Task: estimate the PBEsol+SOC + Landauer transport result for the Σ39 (752)[-111] symmetric tilt grain boundary in bcc Ta (remark: the same calculation in r2SCAN missed its lab check).
Answer: RA product 0.710 fΩ m², mean electron reflectance 55.5 % and Landauer conductance divided by cross-sectional area 0.7824 ×10¹⁵ S/m²